DFT results

Crystal; Case; Method; Remark; Harmonic frequency ω of the band's lowest-frequency mode [cm^-1]; Maximum harmonic wavenumber among the band's modes [cm^-1]
OH-terminated α-cristobalite SiO2(101) with 4.9 single Si-OH groups per nm²; band of the antisymmetric deformation of CH3 bonded to C (2 modes per cell) at the reacting site after the step O-MoCl4* + BEt3 → O-MoEtCl3* + BEt2Cl (earlier: MoCl5 binds at O-H and loses Cl as HCl), 1.6 nm² supercell; r²SCAN+rVV10; "such values missed their lab check in r2SCAN+rVV10; the product may have lower forms"; 1462; 1470